First-principles data

When gaseous Bi2Br6 in the saturated vapor over solid BiBr3 (layered, space group C2/m, Z = 2 per primitive cell) is calculated with r2SCAN+rVV10//rev-vdW-DF2 (remark: the same calculation in rev-vdW-DF2 missed its lab check on differences between like compounds; melting and decomposition are ignored), the gas-phase mole fraction at the 1 Torr saturation temperature is 2.4e-05.
We ran r2SCAN ΔSCF on r2SCAN+rVV10 geometries on a surface O atom (bonded to 3 Hf, and to Sn of the adsorbate; 0.4 Å below the adsorbate-free surface's top heavy atom) beside intact adsorbed Sn(NMe2)4 on bare (-111) surface of monoclinic HfO2 (at a coverage of 0.76/nm²) (remark: its lab check passed, but had no case like this) and found that its EB(O 1s) (adsorbate-free surface E_vac = 0, calibrated to one experimental line) is 535.22 eV, its ΔEB(O 1s) relative to the substrate line is -0.26 eV, its initial-state part of BE(O 1s) − BE(substrate O 1s) is -0.10 eV and its final-state relaxation term in BE(O 1s) − BE(substrate O 1s) is -0.16 eV.
When Ni(CO)3 adsorbate on Ni2Al3(10-11), Al-terminated is calculated with rev-vdW-DF2 (remark: a bond is so stretched that an adsorbate may be little more than its pieces; some starts fell apart, so it may be short-lived), the shortest adsorbate-to-substrate Ni–Al bond distance is 2.51 Å, the shortest adsorbate-to-substrate C–Al bond distance is 1.95 Å, the shortest adsorbate-to-substrate O–Al bond distance is 1.91 Å, the d(Ni–C) in the adsorbate is 1.78 Å and the longest intra-adsorbate C-O bond length is 1.46 Å.
When the reaction Al(HCOO)* + 2 F* → Al vacancy + AlF2(HCOO)(g) at a top Al atom (originally bonded to 3 F and 3 O) on fluorinated α-Al2O3(0001), with 10.2 F per nm² (in a rebuilt form of the surface, 1.37 nm² cell) is calculated with RPBE//r2SCAN+rVV10 (remark: not checked against measurements; the surface has many rebuilt forms, and lower ones may exist), the desorption energy of the volatile etch product is 3.32 eV.